{"formula": "orthorhombic intermetallic Rh4ScSn7", "sg": "#38", "case": "distant pair", "xc": "HSE06", "remark": "doubtful: it includes the strain energy of another functional's geometry", "energy change ΔE on forming the pair from isolated defects [eV]": 0.157}
{"formula": "orthorhombic intermetallic Ta7PbW8", "sg": "#38", "case": "middle pair", "xc": "PBEsol", "remark": "doubtful", "energy change ΔE on forming the pair from isolated defects [eV]": -0.137}